{"formula": "Ni₃Ge", "sg": "No. 59", "case": "spin-orbit: if heavy", "xc": "phonons alone in r²SCAN, at 300 K", "phonon-limited resistivity at 300 K in r2SCAN, with any correction for spin-orbit coupling [μΩ cm]": 9.24, "mean free path of electrons at 300 K in r2SCAN, with any correction for spin-orbit coupling [nm]": 10.9}
{"formula": "LiTl₂CrF₆", "sg": "No. 166", "xc": "harmonic phonons (r²SCAN, with PBEsol+U's Born charges)", "zero-point energy by r2SCAN [meV per atom]": 42.6, "top of the phonon spectrum by r2SCAN [cm⁻¹]": 582, "lowest phonon among the waves that double the cell (negative if imaginary) by r2SCAN [cm⁻¹]": 25, "ratio of the lowest phonon gap's upper edge to its lower (1 if there is no gap) by r2SCAN": 1.19, "root-mean-square displacement of Li along one axis at 0 K by r2SCAN [Å]": 0.0958, "mean frequency of Li's vibrations by r2SCAN [cm⁻¹]": 294}
{"formula": "Ag₃Ru₄Te₈SBr", "sg": "No. 31", "xc": "r²SCAN+rVV10", "density [g/cm³]": 8.09, "energy above competing phases [meV/atom]": 88, "cohesive energy [eV/atom]": 3.88, "states at Fermi level [per eV per atom]": 0.10}
{"formula": "Ca₃AgSn₃", "sg": "No. 12", "case": "(001) surface", "xc": "DFT (r2SCAN)", "surface energy [J/m²]": 0.7}